Calculated properties

At the r²SCAN level, BiAuOS (C2/m) shows a rigidity modulus of 28.6 GPa, an E of 72.4 GPa, a transverse contraction ratio of 0.27, a density ρ of 10.1 g/cc, a B of 43.1 GPa and a universal anisotropy index A^U of 2.2.
According to r²SCAN, Hf₆PtSb₂ (P6̄2m) has an unscreened plasma energy of the conduction electrons of 3.46 eV, a smallest principal value of unscreened ħω_p of 1.55 eV, a lowest plasmon frequency of 18.07 eV, a plasmonic quality factor −ε1/ε2 at 633 nm of 0.07, a solar absorptivity of the opaque material of 44 % and a visible light transmission (VLT) through a 10 nm film of 23 %.
At the r²SCAN level, YNiAuIn (F4̄3m) shows a plasma energy of 5.68 eV, an RMS Fermi velocity of 6.41 ×10⁵ m/s and a λ × ρ0 of 10.2 ×10⁻¹⁶ Ω m².
According to r²SCAN, K₂C₂O₄·H₂O (C2/c) has a K 3p electron count per atom (filled states) of 6.0, a band center ε_3p − E_VBM of occupied K states of -11.50 eV, a H 1s electron count per atom (filled states) of 0.4, a band center ε_1s − E_VBM of occupied H states of -7.09 eV, a C 2p electron count per atom (filled states) of 1.9 and a band center ε_2p − E_VBM of occupied C states of -6.12 eV.
At the r²SCAN+U level, Sr5Fe5O14 (Pmmm) shows a magnetisation μ0M of 0.14 T and a spin polarization P at the Fermi energy of 28 %.
At the r²SCAN level, CaY2Pd2 (P4/mbm) shows an average Bader charge of Ca of 1.08 e, an average Bader charge of Y of 1.50 e and an average Bader charge of Pd of -2.04 e.
At the r²SCAN+rVV10 shifted to the HSE06 gap level, Cs₂HgPtCl₆ (I4/mmm) shows an ordinary refractive index at 589 nm of 2.04 and a refractive index along the c axis at 589 nm of 2.78.
At the r²SCAN level, Li2BeSiO4 (C2221) shows a hole effective mass along the a axis of 1.9 m0, a c-axis hole mass mh,c of 2.9 m0 and an effective mass of holes in the b direction of 4.4 m0.
According to HSE06, Li3Mn2O5 (P-1) has a maximum absolute local magnetic moment on Mn (atomic-sphere integration) of 3.28 μB.
According to r²SCAN, V₂Pt₉In (P4/mmm) has a formation energy of -0.51 eV atom⁻¹.
According to r²SCAN, Rb6Si2O7 (P21/c) has a rigidity modulus of 20.1 GPa, an E of 51.9 GPa, a transverse contraction ratio of 0.29, a density ρ of 3.95 g/cc, a B of 41.6 GPa and a universal anisotropy index A^U of 0.16.
At the r²SCAN level, Y5Pd4Si6 (Immm) shows an average Bader volume of Y of 15.2 Å³, an average Bader volume of Pd of 21.5 Å³ and an average Bader volume of Si of 20.0 Å³.
According to r²SCAN, Sc6RhAl5 (Cmmm) has a V/N of 18.8 Å^3/atom.
At the r²SCAN level, Zr₄PtAl (I422) shows a Fermi-level DOS projected onto Zr 4d orbitals (per eV per Zr atom) of 1.07, a Fermi-level DOS projected onto Pt 5d orbitals (per eV per Pt atom) of 0.26 and a Fermi-level DOS projected onto Al 3p orbitals (per eV per Al atom) of 0.32.
According to r²SCAN, CsRb₂PdF₅ (P4/mbm) has an average Bader volume of Cs of 35.4 Å³, an average Bader volume of Rb of 24.1 Å³, an average Bader volume of Pd of 20.1 Å³ and an average Bader volume of F of 15.8 Å³.
At the r²SCAN level, La₂Te₄O₁₁ (C2/c) shows an incompressibility of 49 GPa.
According to r²SCAN+rVV10, the 119Sn Mössbauer spectrum of Y8Sn3Te4S (R-3m) has a chemical isomer shift of tin relative to SnO₂ or CaSnO₃ of 1.87 mm/s, a quadrupole splitting ΔEQ of Sn of -0.08 mm/s, a Vzz at the Sn nucleus of 0.88 ×10²¹ V/m² and a ηQ(Sn) of 0.66.
According to r²SCAN, NiAg3Al6 (Pnnm) has a computed band gap of 0.00 eV.
At the r²SCAN+rVV10 level, C₇H₄N₂F₂ (P1̄) shows a computed band gap of 3.43 eV.
At the r²SCAN+rVV10 level, C₈H₁₄Cu₂N₆O₅ (C2/c) shows an average Bader volume of Cu of 11.4 Å³, an average Bader volume of C of 6.6 Å³, an average Bader volume of O of 17.3 Å³, an average Bader volume of N of 13.6 Å³ and an average Bader volume of H of 4.6 Å³.
According to r²SCAN shifted to the HSE06 gap, PrSeF (P4/nmm) has an ordinary refractive index at 589 nm of 2.76 and a refractive index along the c axis at 589 nm of 2.44.
At the r²SCAN level, Sc2Ni3B6 (Cmmm) shows an ε2 at 3 eV excluding the intraband (Drude) term of 11 and an ε2 at 5 eV excluding the intraband (Drude) term of 8.2.
According to r²SCAN, Aurivillius-phase strontium bismuth titanate (Cmc2₁) has a computed smallest direct gap of 3.03 eV and a computed Eg^SOC of 2.82 eV.
At the r²SCAN+rVV10 shifted to the HSE06 gap level, C₁₃H₁₄N₆O₃ (P1̄) shows a long-wavelength limit of the optical refractive index n∞ of 1.71, an ε∞ of 2.93, a real part of the complex refractive index at 589 nm of 1.75, an optical anisotropy Δn in the long-wavelength limit of 0.249, a birefringence at 589 nm of 0.274 and an Abbe value of 25.
At the r²SCAN+U level, Sr₃CaCoO₆ (R3̄c) shows a K/μ of 1.68, a longitudinal wave speed cL of 6.34 km s⁻¹, a transverse speed of sound of 3.65 km s⁻¹, an average speed of sound of 4.05 km s⁻¹, a characteristic Debye temperature Θ of 505 K and a lower limit of lattice thermal conductivity of 1.3 W/mK.
At the r²SCAN level, Dy₃ONS₂ (C2/m) shows a mh at 10° to [100] of 0.61 m0, an effective mass of holes in the b direction of 1.3 m0 and a hole effective mass at 10 degrees from the direction perpendicular to the ab plane of 6.3 m0.
At the r²SCAN+rVV10 level, C₄H₇ON (P1̄) shows an energy above hull (E_hull) of 101 meV per atom, an energy of cohesion of 4.53 eV atom⁻¹ and a density ρ of 1.40 g/cc.
At the r²SCAN level, Ca₂NiAu₃Al₄ (P4̄m2) shows a spectral width of the indefinite-permittivity range of 0.00 eV and a mean imaginary part of the interband dielectric function from 800 to 2500 nm of 49.
According to r²SCAN, ZrMn₂BC (Cmcm) has a Fermi-level DOS projected onto Zr 4d orbitals (per eV per Zr atom) of 0.40, a Fermi-level DOS projected onto Mn 3d orbitals (per eV per Mn atom) of 0.66, a Fermi-level DOS projected onto B 2p orbitals (per eV per B atom) of 0.19 and a Fermi-level DOS projected onto C 2p orbitals (per eV per C atom) of 0.11.
According to HSE06, SrNiSi₂O₆ (C2/c) has a computed smallest direct gap of 5.83 eV.
At the r²SCAN+U+rVV10 shifted to the HSE06 gap level, VHBr₄ (C2/c) shows a computed E_onset − Eg of 0.02 eV, a direct absorption onset at α = 10 μm⁻¹ of 2.51 eV, an optical absorption coefficient for vertical transitions at a wavelength of 589 nm of 0.00 per μm and an ideal solar cell efficiency η (thickness L = 0.5 μm, direct absorption) of 13.2 %.
At the r²SCAN+rVV10 level, TlSb₃S₅ (P2₁/c) shows an average Bader volume of Tl of 28.6 Å³, an average Bader volume of Sb of 22.6 Å³ and an average Bader volume of S of 27.1 Å³.